DFT results

With DFT (r2SCAN), we obtain for Zr5CoPb3 in P63/mcm, hexagonal a bulk modulus of 106 GPa.
Calculations on Y12Pd6In in Im-3, cubic with DFT (r2SCAN) yield a bulk modulus of 63 GPa.
Calculations on α-Gd2NCl3 with DFT (r2SCAN) yield a bulk modulus of 63 GPa.
Calculations on Zr5SiSb2 in I4/mcm, tetragonal with DFT (r2SCAN) yield a bulk modulus of 123 GPa.
Calculations on BaGeSe2 in Pmc21 with r²SCAN+rVV10 yield a bulk modulus of 39 GPa.
Calculations on LaGaGe in P3m1, trigonal with DFT (r2SCAN) yield a bulk modulus of 70 GPa.
With r²SCAN+rVV10, we obtain for NH4Zn(NH3)PO4 in P21/c, monoclinic a bulk modulus of 36 GPa.
With DFT (r2SCAN), we obtain for orthorhombic CoTe2 in Pnnm, orthorhombic a bulk modulus of 75 GPa.